[HSE12s] Pu2SbP (P4/mmm) (remark: doubtful: it includes the strain energy of another functional's geometry): PuSb–PuP mixing energy (Fm-3m endmembers as reference) = -156.2 meV/atom